Computed values

TlCa3 (Fm-3m), (111) surface plane, half a plane of Ca termination above Tl by r²SCAN => work function 2.70 eV
Al20V2Gd (Fd-3m), (100) surface plane, 2 Al termination above GdAl4 by r²SCAN => work function 4.18 eV